Simulation summary

We ran HISS+SOC on ordered Ba0.5Sr0.25Ca0.25 (space group P4mm, tetragonal) and found that its N(E) within ~0.2 eV of E_F is 0.856 states/eV per atom and its ⟨v_F⟩ is 2.629 10⁵ m/s.
We ran HISS on Co3Pt2Ni4 (space group C2/m, monoclinic) and found that its computed energy band gap is 0.00 eV.
We ran SOGGA on hexagonal TaB2 and found that its N(E) within ~0.4 eV of E_F is 0.323 states/eV per atom.
We ran r2SCAN+SOC on Zr2TiN2 (space group C2/m, monoclinic) and found that its N(E) within ~0.2 eV of E_F is 0.390 states/eV per atom.
We ran DFT-HSE06 on a Br substitutional on Se (site 2 of 5) in ordered CdS0.375Se0.625 (space group P3m1, trigonal) (sublattice concentration 1/15) (remark: doubtful: it includes the strain energy of another functional's geometry) and found that its substitution energy E_sub is 0.89 eV.
When Gd3Ni3AlGa2 (space group Amm2, orthorhombic) is calculated with DFT-r2SCAN, the N(E) within ~0.4 eV of E_F is 0.656 states/eV per atom, the spin polarization P close to the Fermi level is 3.25 % and the maximum spin magnetic moment on a single atom is 6.887 Bohr magnetons.
We ran EAM (force field) on beta′-TiCu4 (remark: without LO-TO splitting) and found that its highest optical phonon frequency at Γ is 283 cm⁻¹.
We ran DFT-r2SCAN on an Au substitutional on Co in B2 CoSi (12.5% Au doping) and found that its N(E) within ~0.4 eV of E_F is 0.541 states/eV per atom, its spin polarization P close to the Fermi level is -56.23 %, its total spin moment per cell is 4.963 Bohr magnetons and its maximum spin magnetic moment on a single atom is 0.818 Bohr magnetons.
We ran TPSS on a Se substitutional on P in MgNiP (space group P63/mmc, hexagonal) (sublattice concentration 1/8) and found that its N(E) within ~0.4 eV of E_F is 0.449 states/eV per atom.
We ran MEAM (force field) on the (101) surface of MoPt (space group P4/mmm) (6.8 Å film) and found that its surface energy is 2.26 J m-2.
We ran r2SCAN+D3(BJ) on a neutral S vacancy (site 7 of 10) in TaMo4S10 (space group Cm) (30-atom cell) and found that its N(E) within ~0.4 eV of E_F is 0.183 states/eV per atom.
We ran r2SCAN+D3(BJ)-ATM on a neutral Mg vacancy (site 2 of 2) in Mg3MoN4 (space group C2/m) (48-atom cell, from the pure elements) (remark: doubtful: it includes the strain energy of another functional's geometry) and found that its E_f is 6.65 eV.
We ran HSE06+D3(BJ) on an As substitutional on Se (site 3 of 4) in ordered Hf0.75Ti0.25Se2 (space group P2/m, monoclinic) (12.5% As doping) and found that its N(E) within ~0.4 eV of E_F is 0.192 states/eV per atom.
We ran DFT-r2SCAN on ordered TaSi1.5Ge0.5 (space group Amm2, orthorhombic) and found that its E_f is -0.30 eV atom⁻¹.
We ran DFT-r2SCAN on the (001) surface of Ca5Pd2 (space group C2/c) (7.6 Å film) and found that its N(E) within ~0.2 eV of E_F is 0.578 states/eV per atom.
When Co3NiCu2 (space group Pm, monoclinic) is calculated with DFT-PBEsol, the computed energy band gap is 0.00 eV.